Compound & Symmetry & Case & Theory & Remark & WF [eV] \\
\hline
Zr3Te & P4/mmm & (110) surface, 5.2 Å film & r2SCAN & - & 3.69 \\
Sc1 Ti3(001) slab & Pmmn, #59 & slab thickness = 5.2 Å & LDA & - & 3.27 \\
Pt1 Rh3(100) slab & I4/mmm, #139 & slab thickness = 9.5 Å & HSE06 & - & 5.34 \\
Ag13 In2(110) slab & P-1, #2 & slab thickness = 7.8 Å & r2SCAN & - & 4.17 \\
Mo5 Nb1 Ti1(100) slab & Fmm2, #42 & slab thickness = 7.9 Å & HSE06 & - & 3.72 \\
Pd1 Rh2(100) slab & I4/mmm, #139 & slab thickness = 5.4 Å & PBEsol & - & 4.86 \\
Ag2 Al1 Cu4(11-20) slab & R3m, #160 & slab thickness = 4.1 Å & r2SCAN & - & 4.45 \\
Al6 Co5 Fe1(010) slab & Cmmm, #65 & slab thickness = 18.0 Å & LDA & - & 5.07 \\
Ni2 P1 Te2 & P63/mmc, #194 & 2D form, 3-layer & LDA & doubtful & 4.63 \\
SrLa2 & I4/mmm & (110) surface, 7.9 Å film & AM05 & - & 1.54 \\
Ge1 Ir1 La2 & - & (100)-oriented film, approximately 11 Å thick, indexed in the ordered unit cell, with Sc on the outermost La sites & PBEsol & - & 3.40 \\
CrMn2Ga & P4/mmm & (110) surface, 6.0 Å film & PBEsol & doubtful & 4.82 \\
Ca1 Co4 Sn6(001) slab & I-42m, #121 & slab thickness = 9.3 Å & PBEsol & - & 4.61 \\
Fe1 Ge1 Yb1(010) slab & C2/m, #12 & slab thickness = 6.1 Å & PBEsol & - & 3.78 \\
rocksalt GdP(110) slab & - & slab thickness = 10.0 Å & r2SCAN & - & 3.77 \\
Fe2 Ru1 Zr3(101) slab & P4/mmm, #123 & slab thickness = 9.0 Å & HSE06 & doubtful & 3.68 \\
Pd2Cu2InSn & I4mm & (100) surface, 7.5 Å film & PBEsol & - & 4.60 \\
C1 Nb2 Se2 & P-3m1, #164 & 2D form, layer number N = 1 & GAM & - & 4.85 \\
S2 Sn1 Zn1 & P63mc, #186 & 2D form, 2-layer & r2SCAN+rVV10 & doubtful & 3.29 \\
Au1 O3 Ra2(001) slab & Immm, #71 & slab thickness = 13.4 Å & r2SCAN & - & 1.32 \\
Sc3IrGa2Al3 & P-62m & (10-10) surface, 5.7 Å film & r2SCAN & - & 3.49 \\
As2 Cu1 Se1 & P3m1, #156 & 2D form, layer number N = 1 & r2SCAN & doubtful & 4.38 \\
Ni1 O2 Sb1(010) slab & C2221, #20 & slab thickness = 8.4 Å & PBEsol & - & 4.08 \\
La2 Pd1 Zn1(010) slab & P21/m, #11 & slab thickness = 9.2 Å & rev-vdW-DF2 & - & 3.19 \\